Simulation summary

[HSE06] CoNi3Si4 (space group R3), +3% biaxial strain in the (11-20) plane, other dimensions held: calculated band gap = 0.00 eV
[r²SCAN50] MgNiO₆Sn₂ (space group R3), spins alternating (10-11) planes: calculated band gap = 7.95 eV
[HSE06] chalcopyrite cadmium germanium diarsenide, -2.4% biaxial strain in the (100) plane: calculated band gap = 0.55 eV; vs expt.: unstrained CdGeAs2 (chalcopyrite, I-42d): band gap = 0.54 eV
[HSE06] ordered K₀.₅Na₀.₅SrCl₃ (space group R3), +1.5% uniaxial strain along [11-20]: calculated band gap = 6.63 eV
[HSE06] ordered Ba₂HgAs₀.₅P₁.₅ (space group P1), Cm order with 31% unlike pairs: calculated band gap = 0.94 eV
[DD-r²SCANH] C₄H₃BrN₂ (space group P2₁/c), at 1 GPa: calculated band gap = 5.83 eV
[HSE03] Co₂CrGaO₆ (space group R3), -1.6% biaxial strain in the (0001) plane: calculated band gap = 2.48 eV
[SCAN0] C₁₆H₁₂N₈Se₂ (space group P1̄): calculated band gap = 3.72 eV
[RS-DDH] Br₆ITl (space group P1̄), on the lattice of KIBr6: calculated band gap = 2.91 eV
[r2SCAN] AuLa₅S₈ (space group I4̄): calculated band gap = 1.23 eV
[HSE06] In5SiS4 (space group I4/m): calculated band gap = 0.00 eV
[HSE06] CuInSn₆ (space group R3̄), -1.2% uniaxial strain along [1-100]: calculated band gap = 0.00 eV
[M06-SX] Fe₂GeZr (space group Fm3̄m): calculated band gap = 2.35 eV
[PBEsol] AlIrLa (space group P6̄2m): calculated band gap = 0.00 eV
[HSE06+D3(BJ)] C₈H₆S₂ (space group P2₁/c): calculated band gap = 3.44 eV
[HSE06] MgHg2S3 (space group Cc): calculated band gap = 1.64 eV
[HSEsol] AgAuNiSn (space group P3m1), at 2.5 GPa: calculated band gap = 0.00 eV
[r2SCAN] Au₃CuNi₈ (space group P6̄m2), at 1.5 GPa: calculated band gap = 0.00 eV
[r2SCAN] AuCrPt₆ (space group P4/mmm), spins alternating (001) planes: calculated band gap = 0.00 eV
[r2SCAN] Al₄Co₃Pt (space group P4/mmm), +1.5% uniaxial strain along [110], other dimensions held: calculated band gap = 0.00 eV
[r²SCAN+D3(BJ)] Ca3La3As2PS3 (space group Cm), on the lattice of Ca3Y3As2PS3: calculated band gap = 0.59 eV
[r2SCAN] Co₃Ni₃Pt₂ (space group R3m): calculated band gap = 0.00 eV
[HSE06+D3] Cl₆IP (space group P4̄2₁m): calculated band gap = 3.38 eV
[HSE06] RhPdIn2 (space group Fm-3m): calculated band gap = 0.00 eV